Calculated properties

compound	symmetry	system	theory	remark	result
(001)-oriented silicon (2×1 surface, bare apart from the active site)	-	band of the bend of SiH bonded to three Si (2 modes per cell) at the reacting site after the step SiH2* → SiH* + H* (bridging neighbouring atoms of two dimers in one row (Si and Ge)), 2.4 nm² cell	DFT (PBEsol)	not checked against measurements; the product may have lower forms	infrared intensity (per cell, field normal to the surface) 0.0 km/mol
a-InGaZnO4 (cooling rate 270 K/ps)	-	O atom (neighbours Zn at 1.92 Å (which has 4 O), Zn at 2.08 Å (4 O), In at 2.16 Å (5 O), In at 2.28 Å (5 O); 3.24 Å from the defect) at an O vacancy (charge +2; the missing O was bonded to 1 In, 1 Ga and 1 Zn; nearest metals In at 2.6 Å, Zn at 2.7 Å, Zn at 2.8 Å, Ga at 2.9 Å and In at 3.1 Å)	HSE06 ΔSCF on r2SCAN geometries	not checked against measurements; a learned potential made the glass; includes a lasting rearrangement of the glass; without the cell's charged background, about 0.2 eV higher per unit of positive charge	core-level O 1s binding-energy shift (relative to its element's mean in the defect-free film) 0.21 eV
monoclinic HfO2	P21/c	Be on Hf's site, charge -2, Be relaxed off the site, like an interstitial beside a vacancy, no free-carrier scattering, 1e20 defects/cm³, averaged over directions	HSE06 (partly with r2SCAN force constants) + T-matrix and Boltzmann transport	the same calculation in r2SCAN missed its lab check on dopants that give free carriers; the defect's scattering is probably a little low; the host's anharmonic force constants fit less well than usual	lattice thermal conductivity at 200 K 13.9 W/(m K); lattice thermal conductivity at 400 K 7.79 W/(m K); lattice thermal conductivity at 600 K 5.59 W/(m K)
CH3C(CH2)CH2 adsorbed on Si-terminated tetragonal MoSi2(112)	-	-	optB88-vdW//rev-vdW-DF2	the same calculation in rev-vdW-DF2 missed its lab check	formation energy (against CH4(g) and H2(g)) 2.39 eV
dissociative electron ionisation of an isolated SnCl4(NH3) molecule giving neutral SnCl3(NH3), Cl⁺ and 2 outgoing electrons	-	-	B2GP-PLYP-D3(BJ)//ωB97X-D3(BJ)	not checked against measurements	thermochemical threshold energy at 0 K 16.23 eV
amorphous SiO2 with free OH at a surface density of 1.4 groups/nm²	-	one impact of a neutral 15 eV Ar atom, incident along the normal, aimed at a point 0.1 Å from the highest Si atom, on a line that passes 1.28 Å from O at the top and 1.96 Å from H 0.1 Å above the top, slab at 0 K, depths below the host's highest atom, negative above it	r2SCAN molecular dynamics	one trajectory, not a mean; a learned potential made the glass	kinetic energy of the slab (at 64.3 fs) 6.50 eV; kinetic energy of the slab (at 82.3 fs) 6.11 eV; kinetic energy of the slab (at 100.3 fs) 5.40 eV; kinetic energy of the slab (at 118.3 fs) 6.12 eV; kinetic energy of the slab (at 158.8 fs) 4.60 eV
TlS	R-3m	r2SCAN structure	PBEsol + Boltzmann transport with a constant relaxation time	the same calculation in r2SCAN missed its lab check on Hall coefficients for a constant mean free path; without dispersion, so weakly bound layers or chains may lie too far apart; it has a gap, or nearly one, in some functional, so may be no metal; so anisotropic that a polycrystal's value can lie far from the mean	ordinary weak-field Hall coefficient at 295 K (negative if electron-like) (field along a) -124 ×10⁻¹⁰ m³/C; ordinary weak-field Hall coefficient at 295 K (negative if electron-like) (field along c) -146 ×10⁻¹⁰ m³/C; ordinary weak-field Hall coefficient at 295 K (negative if electron-like) (averaged over directions) -131 ×10⁻¹⁰ m³/C
hexagonal ZnS	P6_3mc, no. 186	(10-10) inversion domain boundary with the IDB* structure, after sliding sideways from the ideal structure, repeated every 30 Å	HSE06 on r2SCAN geometries	not checked against measurements	calculated band gap without the fault 3.443 eV
gas-phase reaction MoCl6 + H2O → MoCl5(OH) + HCl	-	-	PBE0-D3(BJ)	-	magnitude of the transition state's imaginary frequency 763 cm-1; O-H distance in the transition state (breaking bond) 1.214 Å; Mo-Cl distance in the transition state (breaking bond) 3.224 Å; Cl-H distance in the transition state (forming bond) 1.510 Å; Mo-O distance in the transition state (forming bond) 2.068 Å
an adlayer of CH3O on N/Ti-terminated TiN(100)	-	1.07 nm² cell	r2SCAN+rVV10//rev-vdW-DF2	not checked against measurements	mean formation energy per adsorbate (0.9 per nm², against CH4(g), H2O(g) and H2(g)) -0.11 eV; mean formation energy per adsorbate (1.9 per nm², against CH4(g), H2O(g) and H2(g)) -0.14 eV; mean formation energy per adsorbate (3.7 per nm², against CH4(g), H2O(g) and H2(g)) -0.17 eV; mean formation energy per adsorbate (5.6 per nm², against CH4(g), H2O(g) and H2(g)) -0.17 eV; mean formation energy per adsorbate (6.5 per nm², against CH4(g), H2O(g) and H2(g)) -0.17 eV; mean formation energy per adsorbate (8.4 per nm², against CH4(g), H2O(g) and H2(g)) -0.11 eV
gas-phase dissociative electron attachment e⁻ + Et2O → OEt⁻ + C2H5	-	parent molecule: diethyl ether	PBE0-D3(BJ)//ωB97X-D3(BJ)	not checked against measurements	thermochemical threshold energy at 0 K 1.90 eV
CH2NH(ads) → CH2N(ads) + H(ads) on Si-terminated IrSi(011) (axes b < a < c)	-	-	harmonic transition-state theory on rev-vdW-DF2	this method missed its lab check on barriers	log10 of the forward rate constant in s⁻¹ (200 °C) 4.6; log10 of the forward rate constant in s⁻¹ (300 °C) 6.4; log10 of the forward rate constant in s⁻¹ (400 °C) 7.6; log10 of the backward rate constant in s⁻¹ (300 °C, per site at unit coverages) 7.2; log10 of the reaction probability per collision from the gas (300 °C) 0.0
AlN(10-10) surface with one NH2 on every surface Al atom and one H on every surface N atom	-	etch step *Al + *NH2 + HF(g) → *Al-F + NH3(g) (HF turning NH2 into NH3), 0.93 nm² cell	r2SCAN+rVV10	-	zero-point correction to the reaction energy (from the separated reactants to the separated products) 0.04 eV
reaction Al(CH3CH(CH3)O)(N(CH3)2)* → Al(N(CH3)2)* + CH3CH(CH3)O* on Al-terminated Al3Ti(110)	-	-	harmonic transition-state theory on rev-vdW-DF2	this method missed its lab check on barriers	log10 of the forward rate constant in s⁻¹ (200 °C) 2.5; log10 of the forward rate constant in s⁻¹ (300 °C) 4.3; log10 of the forward rate constant in s⁻¹ (400 °C) 5.6; log10 of the backward rate constant in s⁻¹ (300 °C, per site at unit coverages) 9.9
cubic RuSi	Pm-3m, no. 221	freestanding 0.76 nm (111) film, 9 atomic layers, both faces Si-terminated	PBEsol on rescaled r2SCAN geometries	not checked against measurements	excess energy over the bulk crystal (0 K, surplus atoms referred to diamond Si) 0.347 eV/atom; excess energy per nominal surface area (0 K, surplus atoms referred to diamond Si) 1.71 J/m²
gas-phase dissociation InMe2(OSiH3) → InMe(OSiH3) + CH3	-	-	B2GP-PLYP-D3(BJ)//ωB97X-D3(BJ)	not checked against measurements	bond dissociation energy at 0 K 2.56 eV